Simulation summary

Formula, Symmetry, System, Functional, Remark, Result
gaseous AlMe2(OMe), -, name: methoxodimethylaluminium, ωB97M-V//ωB97X-D3(BJ), -, ΔE for cation relaxation from the neutral equilibrium structure -0.71 eV
gas-phase dissociation GeCl2(NMe2)2 → GeCl(NMe2)2 + Cl, -, -, PBE0-D3(BJ)//ωB97X-D3(BJ), not checked against measurements, "bond strength (BDE, 0 K) 3.99 eV"
gas-phase reaction TaF3 → TaF2 + F, -, -, r2SCAN+rVV10//PBE0-D3(BJ), a ground state's spin is unsure, ΔH_rxn at 298 K 622.9 kJ/mol
gas-phase dissociation TaF4(OiPr)⁻ → TaF3(OiPr)⁻ + F, -, -, ωB97M-V//ωB97X-D3(BJ), not checked against measurements, ΔE_diss(0 K) 5.39 eV
H at the Cu(111)/Ru(0001) coincidence interface, -, "most stable interstitial site, one solute atom per 0.72 nm², matched at 13:12 surface cells, rotated by 16.1°, Ru strained by -2.7% and -2.7%", r2SCAN, "not checked against measurements; an idealized interface, with no sites tried inside the Ru", energy of the segregated solute minus that of the solute on an interstitial site in bulk Cu -0.34 eV
heavily Sb-doped ZnO (P6₃mc) at a doping level of 8.8×10²⁰ cm⁻³ (2.08% of Zn replaced), -, "periodic array of neutral dopants, at the undoped r2SCAN lattice, site symmetry 3m, no spin-orbit coupling", LAK on r2SCAN geometries, "the same calculation in HSE06 missed its lab check; another form is close in energy, and other methods may prefer it", absorption-edge blueshift of the pristine host in the rigid-band approximation (RBA) at equivalent electron doping 1.140 eV; optical mass m_opt of the unperturbed host bands filled to the same electron concentration 0.438 m0; bare plasma energy for the same number of electrons in the rigid bands of the undoped host 1.67 eV
clean Cu(111), -, "reaction Hf(OiPr)4 → C12H27HfO4* + H* (by C-H scission; Hf(OiPr)4 = tetraisopropoxohafnium) at a full inhibitor layer of aniline (bound by aniline → C6H6N* + ½ H2; 5.4 per nm²), less one molecule per cell,, 1.48 nm² cell", rev-vdW-DF2//r2SCAN+rVV10, not checked against measurements, "apparent activation energy relative to the separated reactants 1.20 eV; energy barrier with respect to the adsorbed state 1.99 eV; increase in TS energy caused by the inhibitor, relative to the uninhibited surface, each at its best site 1.60 eV; adsorbed-product state energy with respect to the isolated reactants 0.80 eV"
the gas-phase ligand exchange AlF3 + SiH2I2 → AlF2I + SiH2FI, -, -, ωB97X-D3(BJ), -, length of the newly formed Al–I bond in the first product 2.41 Å; Mayer bond order of the new Al-I bond in the first product 1.28; Hirshfeld partial charge on the Al atom of the first product 0.67 e; length of the newly formed Si–F bond in the second product 1.60 Å; MBO(Si–F) for the new bond in the second product 1.11; Hirshfeld charge on Si in the second product 0.39 e
"dissociative electron ionisation of an isolated GaH2Cl molecule giving neutral GaHCl, H⁺ and 2 outgoing electrons", -, -, PBE0-D3(BJ)//ωB97X-D3(BJ), not checked against measurements, thermochemical onset at 0 K 16.81 eV
Σ9 (221)[1-10] symmetric tilt grain boundary in CsCl-type NiAl, -, -, r2SCAN, a lower structure may exist, nearest-neighbor Al-Al distance (shortest) 2.65 Å; shortest aluminum-nickel distance 2.34 Å; nearest-neighbor Ni-Ni distance (shortest) 2.40 Å
AuGeLu, No. 186, r2SCAN structure, r2SCAN, -, ⟨vF⟩ 4.45 ×10⁵ m/s
aqueous-phase oxidative attack of H2O2 on the Ge–Ge bond of a GeH(GeH3)F-GeH3 cluster representing germanium, -, "3 further explicit waters, etchant at 1 mol/L, an alternative to the lowest path found, one-step oxidation", r2SCAN-D4/SMD//B3LYP-D4, this method missed its lab check; ωB97M-V's barriers for Ge and SiGe are far above those from measured etch rates, "overall free-energy barrier ΔG‡ (25 °C, largest climb from the reactants or any earlier minimum) 93.1 kJ/mol"
(22-45) twin in TaN (WC prototype), -, -, RPBE, not checked against measurements; a lower structure may exist, σGB (grain boundary energy) 2.731 J/m2
vitreous Si3N4, -, "reaction Si-N + NH3 → Si-NH2 + H-N of one molecule with one Si-N bond, at one 1.74 Å bond picked as typical, with the attacked Si bonded to 4 N, and the leaving N to 3 Si at angles of 109° and 130° to the bond", rev-vdW-DF2 on r2SCAN+rVV10 geometries, "barely checked against measurements; a learned potential made the glass; other bonds change too; probably about 0.2 eV too low, to judge by coupled cluster on molecules; includes the molecule's move from another atom, where it may react more easily; the attacked bond doesn't fully break; a higher saddle may lie on the way", ΔE‡ relative to the molecule's lowest minimum beside the bond 1.28 eV
β-Ga2O3, -, "H interstitial (H_{i}), in its lowest form at each charge", r2SCAN, not checked against measurements, "P_min (q = +1, EF at VBM), lowest principal value of the elastic dipole tensor Pij (P > 0 for expansion) 2.4 eV; elastic dipole tensor, middle principal component, q = +1, EF at VBM, positive if the defect expands the lattice 2.5 eV; largest principal value of the elastic dipole tensor in charge state +1 with the Fermi level at the VBM (positive for lattice expansion) 4.2 eV"
cleavage of the Si–H bond in Si(SiH3)3-H (Si cluster model) by aqueous HF2⁻, -, "3 further explicit waters, etchant at 1 mol/L, associative path", ωB97M-V/SMD//B3LYP-D4, this method missed its lab check, "gas-phase electronic contribution to the activation free energy at 25 °C 3.8 kJ/mol; contribution of implicit solvation to the free energy of activation at 25 °C 40.1 kJ/mol; zero-point correction to the Gibbs free energy barrier at 25 °C -5.5 kJ/mol; ΔH‡_thermal (25 °C, excl. ZPE) 5.8 kJ/mol; entropic barrier −TΔS‡ at 25 °C 39.3 kJ/mol"
interstitial F in a non-crystalline In-Ga-Zn mixed oxide (In:Ga:Zn = 1:1:2 by moles of metal), -, "at a site where it rests at charge -1 as a fluoride ion, with F bonded to Zn at 2.19 Å, In at 2.24 Å, In at 2.24 Å, Fermi level at the conduction band minimum, against ½F2", HISS, a learned potential made the glass; not checked against measurements; one site in one model, energy required to form the defect in charge state -1 -3.69 eV
additional indium atom in the amorphous InGaZnO4 matrix, -, Fermi level at mid-gap, HSE06 on r2SCAN geometries, not checked against measurements; a learned potential made the glass, minimum-energy charge state q 3 e
CH2CHC(O)CHC adsorbed on Ru(0001), -, -, RPBE//rev-vdW-DF2, the same calculation in rev-vdW-DF2 missed its lab check, "ΔE_form with CH4, H2O and H2 gases as the energy reference 6.34 eV"
wurtzite-structure ZnO with 2.08% cation-site occupancy by hafnium and 2.08% charge-compensating metal-site vacancies, -, "stress-free, one quasi-random Zn46HfO48 cell, single domain", LDA, not checked against measurements, stiffness coefficient C11 207 GPa; stiffness coefficient C12 131 GPa; stiffness coefficient C13 112 GPa; stiffness coefficient C33 203 GPa; stiffness coefficient C44 36 GPa
"SF6 on O-terminated TiN(111), with a full O layer occupying the next N layer's sites", -, "coverage 1.08 per nm², intact", r2SCAN+rVV10, "an idealized termination; at best metastable, as a reacted form is lower in r2SCAN+rVV10", closest-contact distance between adsorbate F and surface Ti atoms not bonded to each other 3.60 Å; largest adsorption-induced change in S-F bond length -0.001 Å
4H-SiC, P63mc, "Zr on C's site, 4H polytype, quasi-cubic (k) C site, charge +2, Zr relaxed off the site, no free-carrier scattering, 1e20 defects/cm³", HSE06 (partly with r2SCAN force constants) + T-matrix and Boltzmann transport, "the same calculation in r2SCAN missed its lab check on dopants that give free carriers; the defect's scattering is probably a little low; from a small supercell, whose images affect the defect strongly", phonon thermal conductivity normal to the c-axis at 300 K 118 W m⁻¹ K⁻¹; κL ∥ c at 300 K 115 W m⁻¹ K⁻¹
orthorhombic Pca2₁ HfO2, -, "(101) film at +2% biaxial strain, uniform polarization reversal through the tetragonal structure", r2SCAN+rVV10, not checked against measurements, ferroelectric switching energy barrier 64.5 meV per formula unit; Ps along c (ΔP/2) 48.7 μC cm⁻²; Ps (⊥ film plane) 34.4 μC cm⁻²
the gas-phase dissociative electron attachment e⁻ + LuBr → Lu + Br⁻, -, -, CCSD(T)//ωB97X-D3(BJ), "not checked against measurements; includes a large, rough spin-orbit shift; an atom's spin-orbit lowering may be too small", thermochemical onset at 0 K 1.67 eV